Simulation summary

HSE06 hybrid DFT predicts that AlGeTe (R-3m) has a volume per atom of 29.9 A^3/atom.
r²SCAN+rVV10 gives the (010) surface plane of ordered Mg₀.₂₅Cd₀.₇₅S (Pmn2₁) an ionization energy of 6.45 eV.
DFT (PBEsol) predicts that the (101) surface plane of C₃Hf₂Nb₂ (C2/m) has an electron work function of 3.86 eV.
r2SCAN meta-GGA predicts that the (211) surface plane of CoPd (P4/mmm) has a surface formation energy of 1.85 J m-2.
r2SCAN meta-GGA gives the (001) surface plane of ordered Zr₀.₅Ti₀.₅B (Amm2) an Ead (intact NH₃, r2SCAN) of -1.04 eV.
r2SCAN meta-GGA gives the (110) surface plane of Cu₃GeO₄ (Pmn2₁) an E_ads of H₂O (r2SCAN) of -0.80 eV, an E_ads of NH₃ (r2SCAN) of -1.02 eV and a H₂O adsorption energy minus NH₃ adsorption energy with the r2SCAN meta-GGA functional of 0.219 eV.
r2SCAN meta-GGA predicts that K₂Cu(C₂H₃O₂N₃)₂·4H₂O (P2₁/c) has a K0 of 21 GPa.
DFT (PBEsol) gives the (001) surface plane of GeSc₅Te₄ (I4/m) an electron work function of 3.58 eV.
r2SCAN meta-GGA predicts that B₄Mn₃Mo (Pm) has a magnetization M of 0.91 μB/atom.
r²SCAN+U predicts that Ba₂Fe₄Nd₂O₁₁ (Cmmm) has a density ρ of 6.57 g/cm³ and a formation energy with respect to competing phases of 2 meV atom⁻¹.
learned potential, on a structure that it relaxed and DFT didn't predicts that the (100) surface plane of Ba₂O₁₃Ti₆ (C2/m) has a ΔE_H* (MLFF energy and relaxation, not DFT-relaxed) of -0.89 eV, a ΔE_Cl* (MLFF energy and relaxation, not DFT-relaxed) of -3.33 eV and an E_ads(H) − E_ads(Cl) from an MLIP (MLIP-relaxed structure, no DFT relaxation) of 2.44 eV.
G0W0 with spin-orbit coupling predicts that ordered Mg₀.₂Cd₀.₈Se (I-4) has a computed band gap of 2.13 eV.
r2SCAN meta-GGA predicts that the (11-20) surface plane of C₂Cs₂Pt (P-3m1) has a surface formation energy of 0.33 J m-2.
r2SCAN meta-GGA predicts that the (10-12) surface plane of Cu₃Mg₂Si (P6₃/mmc) has an Ead (intact H₂, r2SCAN) of -0.08 eV.
HSE06 hybrid DFT predicts that Ba₂La₂O₅ (Pnma) has a computed band gap of 3.96 eV.
r2SCAN meta-GGA gives NiSi₂Ti₂ (P4/mbm) a density ρ of 5.09 g/cm³, a formation energy with respect to competing phases of 75 meV atom⁻¹, a cohesion energy of 5.43 eV per atom and an electronic density of states at the Fermi level N(EF) of 0.51 per eV per atom.
r2SCAN meta-GGA predicts that Pr2NbSbO8 (I-4m2) has a formation energy from the elements of -2.84 eV per atom.
the study of adsorption in HSE06+D4 (starting from r²SCAN+rVV10's structures) gives the (110) surface plane of ordered InAs₀.₂₅P₀.₇₅ (I-42m) an oxygen adsorption energy E_ads at the HSE06-D4 level of -0.18 eV, a sulfur adsorption energy E_ads at the HSE06-D4 level of -1.27 eV and an E_ads(O) − E_ads(S) (HSE06+D4) of 1.093 eV.
r2SCAN meta-GGA gives the (20-1) surface plane of IrO₅V (C2/c) a surface formation energy of 1.03 J m-2.
r2SCAN meta-GGA gives the (112) surface plane of Ga₂NiY (Cmcm) (no spin) a surface formation energy of 1.40 J m-2.
r²SCAN+U, scaled to measurement predicts that MgZnB2O5 (P-1) (ion: Mn2+, site: Mg) has a r²SCAN+U emission energy Eem of Mn²⁺ of 1.956 eV.
HSE06 with spin-orbit coupling gives AgCu3In4Te8 (P1) a spin–orbit lowering of the HSE06 gap Eg of 0.25 eV.
r2SCAN meta-GGA gives ScZr5N6 (C2/m) a formation energy from the elements of -2.00 eV per atom.
r²SCAN+rVV10 gives BaCaSi (Pnma) a volume per atom of 32.6 A^3/atom.